Computed values

| formula | system | method | remark | result |
|---|---|---|---|---|
| the reaction COH* → CO* + H* on Co/Si-terminated CoSi2(110) | - | harmonic transition-state theory on RPBE//rev-vdW-DF2 | - | 200 °C forward rate constant, log10(k/s⁻¹) 6.9; 300 °C forward rate constant, log10(k/s⁻¹) 8.0; 400 °C forward rate constant, log10(k/s⁻¹) 8.7; 300 °C reverse rate constant per site at unit coverages, log10(k/s⁻¹) -5.1 |
| loss of one H atom from adsorbed CH$_{2}$OH to the surface, forming HCHO* and H*, on Si-terminated Mo$_{5}$Si$_{3}$(110) | - | harmonic transition-state theory on rev-vdW-DF2 | this method missed its lab check on barriers | 200 °C forward rate constant, log10(k/s⁻¹) 6.2; 300 °C forward rate constant, log10(k/s⁻¹) 7.3; 400 °C forward rate constant, log10(k/s⁻¹) 8.2; 300 °C reverse rate constant per site at unit coverages, log10(k/s⁻¹) -1.4 |
| reaction Al(C2H5)2(Cp)* → Al(C2H5)2* + (Cp)* on Al/Rh-terminated RhAl(110) | - | harmonic transition-state theory on rev-vdW-DF2 | this method missed its lab check on barriers | 200 °C forward rate constant, log10(k/s⁻¹) 7.6; 300 °C forward rate constant, log10(k/s⁻¹) 8.8; 400 °C forward rate constant, log10(k/s⁻¹) 9.7; 300 °C reverse rate constant per site at unit coverages, log10(k/s⁻¹) 7.9; reactive sticking coefficient at 300 °C (log10) 0.0 |
| reaction MoCp(CO)2(NO)* → Mo(cyclo[CCHCHCHCH])(CO)2(NO)* + H* on Mo(321) | - | harmonic transition-state theory on r2SCAN+rVV10//rev-vdW-DF2 | the same calculation in rev-vdW-DF2 missed its lab check on barriers; it probably has a faster way to split | 200 °C forward rate constant, log10(k/s⁻¹) 0.4; 300 °C forward rate constant, log10(k/s⁻¹) 2.5; 400 °C forward rate constant, log10(k/s⁻¹) 4.1; 300 °C reverse rate constant per site at unit coverages, log10(k/s⁻¹) -4.9; reactive sticking coefficient at 300 °C (log10) 0.0 |
| reaction Ru(dmbd)(CO)* → Ru(dmbd)* + CO* on Ru(0001) | dmbd: 2,3-dimethylbutadiene | harmonic transition-state theory on optB88-vdW//rev-vdW-DF2 | the same calculation in rev-vdW-DF2 missed its lab check on barriers | 200 °C forward rate constant, log10(k/s⁻¹) 10.5; 300 °C forward rate constant, log10(k/s⁻¹) 11.1; 400 °C forward rate constant, log10(k/s⁻¹) 11.4; 300 °C reverse rate constant per site at unit coverages, log10(k/s⁻¹) 9.2 |
| MoSi$_{2}$(110) surface step SiH$_{3}$(a) → SiH$_{2}$(a) + H(a) (tetragonal phase, Mo/Si-terminated) | - | harmonic transition-state theory on RPBE//rev-vdW-DF2 | - | 200 °C forward rate constant, log10(k/s⁻¹) 11.3; 300 °C forward rate constant, log10(k/s⁻¹) 11.7; 400 °C forward rate constant, log10(k/s⁻¹) 12.0; 300 °C reverse rate constant per site at unit coverages, log10(k/s⁻¹) 9.3 |
| surface step SiClF$_{2}$(ads) → SiClF(ads) + F(ads) on CsCl-structured RuSi(110) with mixed Ru/Si termination | - | harmonic transition-state theory on r2SCAN+rVV10//rev-vdW-DF2 | the same calculation in rev-vdW-DF2 missed its lab check on barriers | 200 °C forward rate constant, log10(k/s⁻¹) -1.4; 300 °C forward rate constant, log10(k/s⁻¹) 1.1; 400 °C forward rate constant, log10(k/s⁻¹) 2.8; 300 °C reverse rate constant per site at unit coverages, log10(k/s⁻¹) 8.9 |
| reaction (MeCp)* → cyclo[C(CH2)CHCHCHCH]* + H* on Si-terminated PtSi(011) (axes b < a < c) | - | harmonic transition-state theory on r2SCAN+rVV10//rev-vdW-DF2 | the same calculation in rev-vdW-DF2 missed its lab check on barriers; the barrier may be too low, as DFT didn't follow the whole path | 200 °C forward rate constant, log10(k/s⁻¹) 4.4; 300 °C forward rate constant, log10(k/s⁻¹) 6.0; 400 °C forward rate constant, log10(k/s⁻¹) 7.2; 300 °C reverse rate constant per site at unit coverages, log10(k/s⁻¹) -2.2 |
| loss of one I atom from adsorbed TiI$_{2}$ to the surface, forming TiI* and I*, on Al-terminated Al$_{3}$Ti(110) | - | harmonic transition-state theory on RPBE//rev-vdW-DF2 | the program warned about an electronic state | 200 °C forward rate constant, log10(k/s⁻¹) 5.9; 300 °C forward rate constant, log10(k/s⁻¹) 7.0; 400 °C forward rate constant, log10(k/s⁻¹) 7.8; 300 °C reverse rate constant per site at unit coverages, log10(k/s⁻¹) 10.0 |
| CNC(CH2)NC(a) → CH2CNC(a) + CN(a) on the cobalt (0001) surface | - | harmonic transition-state theory on r2SCAN+rVV10//rev-vdW-DF2 | the same calculation in rev-vdW-DF2 missed its lab check on barriers | 200 °C forward rate constant, log10(k/s⁻¹) -0.8; 300 °C forward rate constant, log10(k/s⁻¹) 1.5; 400 °C forward rate constant, log10(k/s⁻¹) 3.1; 300 °C reverse rate constant per site at unit coverages, log10(k/s⁻¹) 2.4 |
| reaction of adsorbed H$_{2}$ with adsorbed F to form adsorbed HF and adsorbed H on tungsten (110) | - | harmonic transition-state theory on RPBE//rev-vdW-DF2 | - | log10 of the forward reaction rate per site in s⁻¹ at unit coverages and 200 °C 4.5; log10 of the forward reaction rate per site in s⁻¹ at unit coverages and 300 °C 5.9; log10 of the forward reaction rate per site in s⁻¹ at unit coverages and 400 °C 6.8; 300 °C reverse rate constant per site at unit coverages, log10(k/s⁻¹) 9.3 |
| the reaction Al(C2H5)F2* → Al(C2H5)F* + F* on Al-terminated γ-TiAl(110) | - | harmonic transition-state theory on RPBE//rev-vdW-DF2 | - | 200 °C forward rate constant, log10(k/s⁻¹) 7.1; 300 °C forward rate constant, log10(k/s⁻¹) 8.2; 400 °C forward rate constant, log10(k/s⁻¹) 8.9; 300 °C reverse rate constant per site at unit coverages, log10(k/s⁻¹) 11.6; reactive sticking coefficient at 300 °C (log10) -0.1 |
| Al(C$_{2}$H$_{5}$)I(a) → AlI(a) + C$_{2}$H$_{5}$(a), Al$_{3}$Sc(111), Al/Sc termination | - | harmonic transition-state theory on RPBE//rev-vdW-DF2 | - | 200 °C forward rate constant, log10(k/s⁻¹) -1.3; 300 °C forward rate constant, log10(k/s⁻¹) 1.0; 400 °C forward rate constant, log10(k/s⁻¹) 2.6; 300 °C reverse rate constant per site at unit coverages, log10(k/s⁻¹) 5.0 |
| elementary step CH$_{2}$CH(O)CHC* + O* → CHCH(O)CHC* + OH* on Ir(111) | - | harmonic transition-state theory on optB88-vdW//rev-vdW-DF2 | the same calculation in rev-vdW-DF2 missed its lab check on barriers; a much lower path may exist | log10 of the forward reaction rate per site in s⁻¹ at unit coverages and 200 °C -1.7; log10 of the forward reaction rate per site in s⁻¹ at unit coverages and 300 °C 0.9; log10 of the forward reaction rate per site in s⁻¹ at unit coverages and 400 °C 2.7; 300 °C reverse rate constant per site at unit coverages, log10(k/s⁻¹) 6.5 |
| loss of one H atom from adsorbed SiH$_{3}$CH$_{3}$ to the surface, forming SiH$_{2}$CH$_{3}$* and H*, on Si-terminated NiSi$_{2}$(111) | - | harmonic transition-state theory on r2SCAN+rVV10//rev-vdW-DF2 | the same calculation in rev-vdW-DF2 missed its lab check on barriers | 200 °C forward rate constant, log10(k/s⁻¹) 5.4; 300 °C forward rate constant, log10(k/s⁻¹) 6.5; 400 °C forward rate constant, log10(k/s⁻¹) 7.3; 300 °C reverse rate constant per site at unit coverages, log10(k/s⁻¹) -1.1; reactive sticking coefficient at 300 °C (log10) -6.1 |
| loss of one H atom from adsorbed CH$_{3}$OH to the surface, forming CH$_{3}$O* and H*, on Al-terminated Al$_{3}$Ta(110) | - | harmonic transition-state theory on RPBE//rev-vdW-DF2 | - | 200 °C forward rate constant, log10(k/s⁻¹) 8.3; 300 °C forward rate constant, log10(k/s⁻¹) 9.1; 400 °C forward rate constant, log10(k/s⁻¹) 9.7; 300 °C reverse rate constant per site at unit coverages, log10(k/s⁻¹) 2.5; reactive sticking coefficient at 300 °C (log10) -4.9 |
| surface reaction CH$_{2}$NH$_{2}$_ads → CHNH$_{2}$_ads + H_ads on IrAl(110), Al/Ir termination | - | harmonic transition-state theory on RPBE//rev-vdW-DF2 | - | 200 °C forward rate constant, log10(k/s⁻¹) 7.0; 300 °C forward rate constant, log10(k/s⁻¹) 8.0; 400 °C forward rate constant, log10(k/s⁻¹) 8.7; 300 °C reverse rate constant per site at unit coverages, log10(k/s⁻¹) 2.6 |
| splitting of adsorbed cyclo[C(CH$_{2}$CH$_{3}$)(SiCl)CHCHCHCH] into surface-bound ethylcyclopentadienyl and SiCl on the nickel-terminated (100) face of δ-phase Ni$_{2}$Si (lattice constants b < a < c) | - | harmonic transition-state theory on r2SCAN+rVV10//rev-vdW-DF2 | the same calculation in rev-vdW-DF2 missed its lab check on barriers; a lower path, on which other bonds change too, may exist | 200 °C forward rate constant, log10(k/s⁻¹) 4.2; 300 °C forward rate constant, log10(k/s⁻¹) 5.7; 400 °C forward rate constant, log10(k/s⁻¹) 6.8; 300 °C reverse rate constant per site at unit coverages, log10(k/s⁻¹) 2.7 |
| surface reaction Ti(NH)Br$_{2}$_ads → Ti(NH)Br_ads + Br_ads on TiN(100), N/Ti termination | - | harmonic transition-state theory on optB88-vdW//rev-vdW-DF2 | the same calculation in rev-vdW-DF2 missed its lab check on barriers | 200 °C forward rate constant, log10(k/s⁻¹) 2.0; 300 °C forward rate constant, log10(k/s⁻¹) 3.9; 400 °C forward rate constant, log10(k/s⁻¹) 5.2; 300 °C reverse rate constant per site at unit coverages, log10(k/s⁻¹) 10.8 |
| Cl loss from SiCl$_{3}$OC(CH$_{3}$)(CHC(CH$_{3}$)(O))* to form SiCl$_{2}$OC(CH$_{3}$)(CHC(CH$_{3}$)(O))* + Cl* on IrSi(011) (Si-terminated, axis convention b < a < c) | - | harmonic transition-state theory on rev-vdW-DF2 | this method missed its lab check on barriers; a lower, chelated state may have been missed | 200 °C forward rate constant, log10(k/s⁻¹) 4.2; 300 °C forward rate constant, log10(k/s⁻¹) 5.6; 400 °C forward rate constant, log10(k/s⁻¹) 6.6 |
| the reaction CH3CHOH* → CH3CHO* + H* on Cu(111) | - | harmonic transition-state theory on optB88-vdW//rev-vdW-DF2 | the same calculation in rev-vdW-DF2 missed its lab check on barriers | 200 °C forward rate constant, log10(k/s⁻¹) 9.1; 300 °C forward rate constant, log10(k/s⁻¹) 10.1; 400 °C forward rate constant, log10(k/s⁻¹) 10.8; 300 °C reverse rate constant per site at unit coverages, log10(k/s⁻¹) 4.9 |
| SiCl$_{2}$CH$_{3}$* dissociation to CH$_{3}$* + SiCl$_{2}$* on Si-terminated WSi$_{2}$(112) (tetragonal phase) | - | harmonic transition-state theory on RPBE//rev-vdW-DF2 | only an estimate, as no saddle converged | 200 °C forward rate constant, log10(k/s⁻¹) -1.8; 300 °C forward rate constant, log10(k/s⁻¹) 0.6; 400 °C forward rate constant, log10(k/s⁻¹) 2.3; 300 °C reverse rate constant per site at unit coverages, log10(k/s⁻¹) 0.5 |
| dissociation of adsorbed O$_{2}$ into 2 O adatoms on Rh(111) with CO preadsorbed at 6.0 nm⁻² | cell cross-section 1.01 nm^2 | harmonic transition-state theory on RPBE//rev-vdW-DF2 | - | 200 °C forward rate constant, log10(k/s⁻¹) 11.8; 300 °C forward rate constant, log10(k/s⁻¹) 12.0; 400 °C forward rate constant, log10(k/s⁻¹) 12.2; 300 °C reverse rate constant per site at unit coverages, log10(k/s⁻¹) -6.4 |
| CH$_{2}$CH* → CH$_{2}$C* + H* on Ni(111) | - | harmonic transition-state theory on rev-vdW-DF2 | this method missed its lab check on barriers | 200 °C forward rate constant, log10(k/s⁻¹) 10.7; 300 °C forward rate constant, log10(k/s⁻¹) 11.2; 400 °C forward rate constant, log10(k/s⁻¹) 11.5; 300 °C reverse rate constant per site at unit coverages, log10(k/s⁻¹) 7.6 |
| loss of one H atom from adsorbed SiHI to the surface, forming SiI* and H*, on Si-terminated NbSi$_{2}$(10-12) | - | harmonic transition-state theory on r2SCAN+rVV10//rev-vdW-DF2 | the same calculation in rev-vdW-DF2 missed its lab check on barriers | 200 °C forward rate constant, log10(k/s⁻¹) 13.0; 300 °C forward rate constant, log10(k/s⁻¹) 13.1; 400 °C forward rate constant, log10(k/s⁻¹) 13.1 |
| reaction AlH(iPr-amd)* → AlH* + iPr-amd* on Al/Ni-terminated NiAl(110) | iPr-amd: N,N'-diisopropylacetamidinate | harmonic transition-state theory on RPBE//rev-vdW-DF2 | the saddle has no imaginary mode on a rigid slab | 200 °C forward rate constant, log10(k/s⁻¹) -15.1; 300 °C forward rate constant, log10(k/s⁻¹) -10.5; 400 °C forward rate constant, log10(k/s⁻¹) -7.3; 300 °C reverse rate constant per site at unit coverages, log10(k/s⁻¹) 3.7 |
| reaction TaCp(CO)2* → Ta(CO)2* + (Cp)* on Si-terminated TaSi2(10-12) | - | harmonic transition-state theory on r2SCAN+rVV10//rev-vdW-DF2 | the same calculation in rev-vdW-DF2 missed its lab check on barriers; the surface itself rearranges; DFT didn't follow the whole path | 200 °C forward rate constant, log10(k/s⁻¹) -13.3; 300 °C forward rate constant, log10(k/s⁻¹) -8.8; 400 °C forward rate constant, log10(k/s⁻¹) -5.6; 300 °C reverse rate constant per site at unit coverages, log10(k/s⁻¹) -1.0 |
| elementary step CH$_{3}$NC(CH$_{3}$)NCH* + * → CH$_{3}$NC(CH$_{3}$)N* + CH* on Al-terminated RuAl(100) | - | harmonic transition-state theory on RPBE//rev-vdW-DF2 | - | 200 °C forward rate constant, log10(k/s⁻¹) 4.4; 300 °C forward rate constant, log10(k/s⁻¹) 6.0; 400 °C forward rate constant, log10(k/s⁻¹) 7.2 |
| reaction Ta((CH3)3CNH)(NH3)* → Ta((CH3)3CN)(NH3)* + H* on N-terminated ε-TaN(10-11) | - | harmonic transition-state theory on rev-vdW-DF2 | this method missed its lab check on barriers; the barrier may be too low, as DFT didn't follow the whole path | 200 °C forward rate constant, log10(k/s⁻¹) 6.5; 300 °C forward rate constant, log10(k/s⁻¹) 7.7; 400 °C forward rate constant, log10(k/s⁻¹) 8.6; 300 °C reverse rate constant per site at unit coverages, log10(k/s⁻¹) -1.0 |
| surface reaction SiCl$_{3}$I_ads → SiCl$_{3}$_ads + I_ads on CoSi(100), Co/Si termination | - | harmonic transition-state theory on optB88-vdW//rev-vdW-DF2 | the same calculation in rev-vdW-DF2 missed its lab check on barriers | 200 °C forward rate constant, log10(k/s⁻¹) 11.1; 300 °C forward rate constant, log10(k/s⁻¹) 11.3; 400 °C forward rate constant, log10(k/s⁻¹) 11.5; 300 °C reverse rate constant per site at unit coverages, log10(k/s⁻¹) -0.9; reactive sticking coefficient at 300 °C (log10) 0.0 |
| reaction SiBr2Cl* → SiBrCl* + Br* on Si-terminated ZrSi2(021) (axes c < a < b) | - | harmonic transition-state theory on rev-vdW-DF2 | this method missed its lab check on barriers | 200 °C forward rate constant, log10(k/s⁻¹) 11.5; 300 °C forward rate constant, log10(k/s⁻¹) 11.7; 400 °C forward rate constant, log10(k/s⁻¹) 11.8; 300 °C reverse rate constant per site at unit coverages, log10(k/s⁻¹) 4.5 |
| the reaction CH2CCH* → CHCCH* + H* on Ni/Si-terminated NiSi(111) | - | harmonic transition-state theory on RPBE//rev-vdW-DF2 | - | 200 °C forward rate constant, log10(k/s⁻¹) -0.1; 300 °C forward rate constant, log10(k/s⁻¹) 2.2; 400 °C forward rate constant, log10(k/s⁻¹) 3.8; 300 °C reverse rate constant per site at unit coverages, log10(k/s⁻¹) 1.9 |